DD-r2SCAN gives a vacancy of Hf in HfO2 (Pca21) (net spin 0 μB at charge 0 and 1 μB at charge -1) (remark: the same atoms are lower as another defect; a lower electronic state was found; one vibration describes it poorly; such values missed their lab check) a Huang Rhys factor (charge 0, from the geometry of charge -1) of 31, an effective phonon energy (charge 0, along the 0/-1 configuration coordinate) of 82 meV, a Huang Rhys factor (charge -1, from the geometry of charge 0) of 130 and an effective phonon energy (charge -1, along the 0/-1 configuration coordinate) of 32 meV.

DD-r2SCAN predicts that a phosphorus substitutional on oxygen in α-aluminium oxide (spin state with total moment 0 μB for defect charge +1 and 1 μB for defect charge 0) (remark: a lower electronic state was found; one vibration describes it poorly; such values missed their lab check) has a Huang Rhys factor (charge +1, from the geometry of charge 0) of 30, an effective phonon energy (charge +1, along the +1/0 configuration coordinate) of 64 meV, a Huang Rhys factor (charge 0, from the geometry of charge +1) of 67, an effective phonon energy (charge 0, along the +1/0 configuration coordinate) of 48 meV, an emission width at 0 K (electron capture at charge +1) of 0.84 eV and an emission width at 0 K (hole capture at charge 0) of 0.56 eV.

DD-r2SCAN predicts that a tin substitutional on silicon in beta-trisilicon tetranitride (spin state with total moment 1 μB for defect charge -1 and 0 μB for defect charge -2) (remark: one charge is never the lowest (negative U); it has rearranged away from the named sites; one vibration describes it poorly; such values missed their lab check) has a Huang Rhys factor (charge -1, from the geometry of charge -2) of 50, an effective phonon energy (charge -1, along the -1/-2 configuration coordinate) of 23 meV, a Huang Rhys factor (charge -2, from the geometry of charge -1) of 150, an effective phonon energy (charge -2, along the -1/-2 configuration coordinate) of 17 meV and an emission width at 0 K (hole capture at charge -2) of 0.42 eV.

HSE06 gives a defect pair of a hafnium substitutional on silicon and an interstitial hydrogen atom in low quartz (silicon(IV) oxide) (net magnetization 1 μB (q = 0), 0 μB (q = -1), metastable geometry for q = 0) (remark: one charge is never the lowest (negative U); one vibration describes it poorly; such values missed their lab check) a Huang Rhys factor (charge 0, from the geometry of charge -1) of 66, an effective phonon energy (charge 0, along the 0/-1 configuration coordinate) of 28 meV, a Huang Rhys factor (charge -1, from the geometry of charge 0) of 55, an effective phonon energy (charge -1, along the 0/-1 configuration coordinate) of 54 meV and an emission width at 0 K (hole capture at charge -1) of 0.64 eV.

HISS predicts that a silicon substitutional on nitrogen in wurtzite aluminium nitride (#186) (spin state with total moment 2 μB for defect charge +3 and 3 μB for defect charge +2) (remark: one charge is never the lowest (negative U); the spin is unsure; a lower electronic state was found; one vibration describes it poorly; such values missed their lab check) has a Huang Rhys factor (charge +3, from the geometry of charge +2) of 30, an effective phonon energy (charge +3, along the +3/+2 configuration coordinate) of 57 meV, a Huang Rhys factor (charge +2, from the geometry of charge +3) of 42, an effective phonon energy (charge +2, along the +3/+2 configuration coordinate) of 56 meV and an emission width at 0 K (electron capture at charge +3) of 0.44 eV.

DD-r2SCAN predicts that Ge on Si's site next to a vacancy of Si in diamond cubic Si (Fd-3m) (net spin 1 μB at charge -1 and 0 μB at charge -2, in a metastable form at charge -1) (remark: one vibration describes it poorly; such values missed their lab check) has a Huang Rhys factor (charge -1, from the geometry of charge -2) of 19, an effective phonon energy (charge -1, along the -1/-2 configuration coordinate) of 14 meV, a Huang Rhys factor (charge -2, from the geometry of charge -1) of 19, an effective phonon energy (charge -2, along the -1/-2 configuration coordinate) of 17 meV and an emission width at 0 K (hole capture at charge -2) of 0.05 eV.

r2SCAN gives an antimony substitutional on gallium in alpha-gallium mononitride (spin state with total moment 1 μB for defect charge +1 and 0 μB for defect charge 0) (remark: one vibration describes it poorly; from an extrapolated curve; such values missed their lab check) a Huang Rhys factor (charge 0, from the geometry of charge +1) of 15.

HSE06 gives Li on Zr's site in monoclinic ZrO2 (P21/c) (net spin 0 μB at charge -1 and 1 μB at charge -2) (remark: one charge is never the lowest (negative U); one vibration describes it poorly; from an extrapolated curve; such values missed their lab check) a Huang Rhys factor (charge -1, from the geometry of charge -2) of 30 and a Huang Rhys factor (charge -2, from the geometry of charge -1) of 100.